crystal	space group	system	functional	remark	density of states N(E) averaged over approximately E$_{F}$ ± 0.4 eV [states/eV per atom]
HfTi$_{2}$N$_{3}$	P$\bar{3}$m1	neutral vacant nitrogen site (Va$_\text{N}$) (next to 6 Ti), periodic cell with 24 atoms	GGA-PBEsol	-	0.406
CuZn	R$\bar{3}$m	aluminum at the zinc position (Al$_\text{Zn}$), substituted fraction x = 1/16	GGA-PBEsol	-	0.267
HfZrMoN$_{3}$	P3m1	-	LDA	-	0.416
YSc$_{2}$N$_{3}$	P$\bar{3}$m1	neutral vacant nitrogen site (Va$_\text{N}$) (next to 6 Sc), periodic cell with 24 atoms	GGA-PBEsol	-	0.181
Nb$_{3}$CN$_{2}$	Amm2	vanadium at the niobium position (next to 6 N), doped with 16.7% vanadium	LDA	doubtful: the average over energy may be far from the value at the Fermi level itself, and can even change the other way	0.447
ordered RuBr$_{1.5}$I$_{1.5}$	Amm2	tellurium at the iodine position (Te$_\text{I}$) (site 2 of 2), doped with 8.33% tellurium	PBE+D3(BJ)	-	0.681
Hf4C3N	Pm-3m	neutral C-on-N antisite, 32-atom cell	GGA-PBE	-	0.182
pyrite-type platinum diantimonide	Pa$\bar{3}$	iridium at the platinum position (Ir$_\text{Pt}$), substituted fraction x = 1/8	GGA-PBE	-	0.244
nisbite (nickel diantimonide)	-	neutral interstitial antimony (Sb$_\text{i}$), periodic cell with 24 atoms	AM05	-	0.459
ordered Sn$_{0.375}$Ge$_{0.625}$	Pmc2$_{1}$	arsenic at the germanium position (As$_\text{Ge}$) (site 4 of 5), doped with 5% arsenic	r²SCAN	-	0.106
Ba5Al5Pb	P-6m2	-	PBE+D3(BJ)	-	0.454
Ge2InSbTe5	P3m1	-	LDA	-	0.330
SrPdPtAs2	Cmme	Co substituting for Pt, 1 in 6	GGA-PBEsol	-	0.505
TiNbGe$_{4}$	Amm2	neutral interstitial carbon (C$_\text{i}$), periodic cell with 30 atoms	GGA-PBEsol	-	0.508
ordered Sn$_{0.5}$Ge$_{0.5}$STe	-	2D sheet	PBE+D3(BJ)	-	0.310
PtSeTe	P3m1	neutral Te-on-Pt antisite, 27-atom cell	GGA-PBEsol	-	0.361